Calculated properties

Calculations on Bi on Pd's site in amorphous Pd78Cu6Si16 (mean over sites) with r2SCAN meta-GGA (remark: this method missed its lab check; a learned potential made the glass; only 1 site gave a value; sites were chosen for an easy hop of the host's atom) yield a vacancy-mechanism activation energy referenced to Pd self-diffusion, ΔE_m − E_b with E_b positive for attraction of -0.14 eV.